According to HSE06, B on the Te site (B_{Te}) in cubic ordered Mg₀.₇₅Cd₀.₂₅Te [P4̄3m] (an ordered alloy) has a B–Te nearest-neighbour bond length for charge +5 of 2.19 angstrom, an off-center displacement of B (charge state +5) of 3.34 angstrom, a B–Te nearest-neighbour bond length for charge +4 of 2.28 angstrom, an off-center displacement of B (charge state +4) of 2.95 angstrom, a B–Te nearest-neighbour bond length for charge +3 of 2.20 angstrom and an off-center displacement of B (charge state +3) of 2.89 angstrom.